Simulation summary

r2SCAN+rVV10 predicts that C$_{18}$H$_{18}$Br$_2$N$_2$O$_2$ in #2 has a number of electrons in occupied 2p states per C atom of 2.7, a VBM-referenced center of mass of the occupied C 2p partial DOS of -4.94 eV, a number of electrons in occupied 1s states per H atom of 0.7, a VBM-referenced center of mass of the occupied H 1s partial DOS of -5.69 eV, a number of electrons in occupied 2p states per O atom of 4.7 and a VBM-referenced center of mass of the occupied O 2p partial DOS of -3.24 eV.

r2SCAN+rVV10 predicts that C$_{18}$H$_{12}$CrF$_6$ in #2 has a number of electrons in occupied 2p states per F atom of 4.4 and a VBM-referenced center of mass of the occupied F 2p partial DOS of -8.67 eV.

r2SCAN+rVV10 gives C$_8$H$_{20}$Cl$_2$CoN$_4$O$_4$ in #2 a number of electrons in occupied 2p states per C atom of 2.9, a VBM-referenced center of mass of the occupied C 2p partial DOS of -5.35 eV, a number of electrons in occupied 2p states per O atom of 4.5, a VBM-referenced center of mass of the occupied O 2p partial DOS of -5.04 eV, a number of electrons in occupied 3p states per Cl atom of 5.6 and a VBM-referenced center of mass of the occupied Cl 3p partial DOS of -2.29 eV.

r²SCAN gives Hf2Zn3Ga3 in Pmmm a number of electrons in occupied 5d states per Hf atom of 3.7, a centroid of the occupied Hf 5d PDOS (E$_F$ = 0) of -2.51 eV, a number of electrons in occupied 3d states per Zn atom of 9.9, a centroid of the occupied Zn 3d PDOS (E$_F$ = 0) of -7.66 eV, a number of electrons in occupied 4s states per Ga atom of 1.2 and a centroid of the occupied Ga 4s PDOS (E$_F$ = 0) of -7.01 eV.

r²SCAN predicts that tetragonal NdCo2As2 in I4/mmm has a number of electrons in occupied 5d states per Nd atom of 2.4, a centroid of the occupied Nd 5d PDOS (E$_F$ = 0) of -3.02 eV, a number of electrons in occupied 3d states per Co atom of 8.0, a centroid of the occupied Co 3d PDOS (E$_F$ = 0) of -2.04 eV, a number of electrons in occupied 4s states per As atom of 1.6 and a centroid of the occupied As 4s PDOS (E$_F$ = 0) of -12.30 eV.

r2SCAN+rVV10 gives C12H15NOS in P-1 a number of electrons in occupied 2p states per N atom of 3.7, a VBM-referenced center of mass of the occupied N 2p partial DOS of -6.43 eV, a number of electrons in occupied 3p states per S atom of 3.9 and a VBM-referenced center of mass of the occupied S 3p partial DOS of -3.11 eV.

r2SCAN+rVV10 gives Sn$_4$Se$_3$S in #31 a number of electrons in occupied 5s states per Sn atom of 1.9, a VBM-referenced center of mass of the occupied Sn 5s partial DOS of -6.09 eV, a number of electrons in occupied 5p states per Sn atom of 1.7, a number of electrons in occupied 4p states per Se atom of 4.5, a VBM-referenced center of mass of the occupied Se 4p partial DOS of -3.36 eV and a number of electrons in occupied 3p states per S atom of 4.6.

r²SCAN predicts that V$_4$InCuS$_8$ in #119 has a number of electrons in occupied 3d states per Cu atom of 9.7, a VBM-referenced center of mass of the occupied Cu 3d partial DOS of -2.15 eV, a number of electrons in occupied 5s states per In atom of 0.9, a VBM-referenced center of mass of the occupied In 5s partial DOS of -7.36 eV, a number of electrons in occupied 5p states per In atom of 1.5 and a number of electrons in occupied 3d states per V atom of 3.7.

r2SCAN+rVV10 predicts that C$_{15}$H$_{17}$F$_2$NO$_2$ in #4 has a number of electrons in occupied 2p states per N atom of 3.5, a VBM-referenced center of mass of the occupied N 2p partial DOS of -4.02 eV, a number of electrons in occupied 2p states per F atom of 5.2 and a VBM-referenced center of mass of the occupied F 2p partial DOS of -6.90 eV.

r²SCAN gives BaTi2As2 in I4/mmm a number of electrons in occupied 4p states per As atom of 4.3 and a centroid of the occupied As 4p PDOS (E$_F$ = 0) of -3.14 eV.

r²SCAN predicts that MnSc$_3$B$_7$ in #63 has a number of electrons in occupied 3d states per Sc atom of 1.8, a centroid of the occupied Sc 3d PDOS (E$_F$ = 0) of -2.85 eV, a number of electrons in occupied 3d states per Mn atom of 5.7, a centroid of the occupied Mn 3d PDOS (E$_F$ = 0) of -2.71 eV, a number of electrons in occupied 2p states per B atom of 2.6 and a centroid of the occupied B 2p PDOS (E$_F$ = 0) of -4.33 eV.

r²SCAN gives HfZnK$_2$O$_4$ in #82 a number of electrons in occupied 2p states per O atom of 5.1 and a VBM-referenced center of mass of the occupied O 2p partial DOS of -1.61 eV.

r²SCAN gives MgNa$_4$Ge$_2$Se$_6$ in #5 a number of electrons in occupied 4s states per Ge atom of 1.3, a VBM-referenced center of mass of the occupied Ge 4s partial DOS of -8.95 eV, a number of electrons in occupied 4p states per Ge atom of 2.4, a number of electrons in occupied 4p states per Se atom of 4.9 and a VBM-referenced center of mass of the occupied Se 4p partial DOS of -1.65 eV.

r²SCAN gives GaMn$_4$GeC$_2$ in #187 a number of electrons in occupied 4s states per Ge atom of 1.5, a centroid of the occupied Ge 4s PDOS (E$_F$ = 0) of -9.34 eV, a number of electrons in occupied 4p states per Ge atom of 2.9, a centroid of the occupied Ge 4p PDOS (E$_F$ = 0) of -4.24 eV, a number of electrons in occupied 2p states per C atom of 3.4 and a centroid of the occupied C 2p PDOS (E$_F$ = 0) of -5.22 eV.

r2SCAN+rVV10 predicts that C6H9Cl3N2O5Sn in P-1 has a number of electrons in occupied 3p states per Cl atom of 5.5 and a VBM-referenced center of mass of the occupied Cl 3p partial DOS of -1.91 eV.

r2SCAN+rVV10 gives Zr$_2$MnTl$_2$Se$_6$ in #12 a number of electrons in occupied 4p states per Se atom of 4.7 and a VBM-referenced center of mass of the occupied Se 4p partial DOS of -2.71 eV.